BLYP gives Zr4Sn2CN (space group P-3m1) a N(E) within ~0.4 eV of EF of 0.433 states/eV per atom.
r²SCAN predicts that Br_C in MAX-phase Nb₂GaC (substituted fraction x = 1/8) has a N(E) within ~0.4 eV of EF of 0.443 states/eV per atom.
GGA-PBEsol gives the (11-20) surface of CdGaAsS (space group R3m, rhombohedral) (4.0 Å thick) an E_vac − E_VBM of 5.69 eV.
HSE predicts that a neutral Ge vacancy (next to 1 S, 3 Se and 2 Te) in Ge5S2Se2Te (space group Cm) (30-atom cell, from the pure elements) (remark: doubtful: it includes the strain energy of another functional's geometry) has an E_form of 0.13 eV.